Calculated properties

HfWO5 [I4mm] / LDA+U / effective mass of electrons 0.42 mₑ
monoclinic Zn2Mg3O5 [C2/m], -0.8% biaxial strain in the (001) plane / PBE+D4 / effective mass of electrons 0.28 mₑ